crystal & space group & system & functional & remark & result & measured \\
\hline
rhombohedral graphite (C) & - & neutral lithium in an interstitial position (Li$_{i}$), biaxial ε$_{∥}$ = -0.75% on (0001), 32 atoms/cell & PBE & - & calculated energy separation between the highest filled and lowest empty states 0.000 eV & - \\
GeSi$_{6}$C & #6 & arsenic incorporated on the germanium sublattice (AsGe), 1/4 substitution & PBEsol & - & ΔE$_{sub}$ 0.4 eV & - \\
CdHgTe2 & P3m1 & (11-20) surface, 9.2 Å film & SevenNet-l3i5 (machine-learned potential) & - & γ$_{surf}$ 0.1 J/m² & - \\
(10$\bar{1}$1)-oriented hexagonal GeSb$_{2}$Te$_{4}$ surface & - & 7.5 Å thick & PBE & - & mean distance to the closest neighbouring atom 2.842 Å; separation of the closest pair of atoms 2.745 Å & - \\
bct Si & I4/mmm & - & LDA & - & cell parameter a 6.618 Å; lattice parameter c 3.823 Å; density ρ 2.228 g/cm³; mean distance to the closest neighbouring atom 2.330 Å; average distance between Si and its 4 nearest neighbours 2.348 Å & Si (phase not stated): density 2.33 g/cm³ (p+ diffused layer) \\
SrCaF4 & R-3m & (11-20) surface, 4.0 Å film & PBEsol & - & E$_{vac}$ − E$_{CBM}$ 1.2 eV & - \\
SnC & #186 & neutral copper in an interstitial position (Cu$_{i}$), carbon-rich, 32 atoms/cell & r²SCAN & - & formation enthalpy 3.9 eV & - \\
(010)-oriented α-V$_{2}$O$_{5}$ surface & - & 17.5 Å thick & r²SCAN & - & mean distance to the closest neighbouring atom 1.697 Å; slab thickness between the outermost nuclei 15.96 Å; separation of the closest pair of atoms 1.590 Å & - \\
GeSi$_{3}$ & #156 & phosphorus incorporated on the silicon sublattice (PSi) (site 6 of 9), P doping level: 2.78% & SCAN & doubtful: the moment doesn't fit the electron count, so bands are partly filled on this k-mesh & net spin magnetisation per cell 0.756 μB; largest on-site spin moment 0.036 μB & - \\
(100)-oriented α-WP$_{2}$ surface & - & 14.9 Å thick & PBE & - & vacuum work function 4.6 eV & - \\
SnGeBi$_{4}$Se$_{8}$ & - & two-dimensional (2D) nanosheet & PBE+D3(BJ) & doubtful & vacuum work function 5.5 eV & - \\
(100)-oriented ZrTiO$_{4}$ surface & #12 & 15.6 Å thick & SevenNet-l3i5 (machine-learned potential) & - & γ$_{surf}$ 0.7 J/m² & - \\